Simulation summary

- TiS (P-6m2): HISS+SOC electronic density of states near the Fermi level (within about 0.2 eV) 0.089 states/eV per atom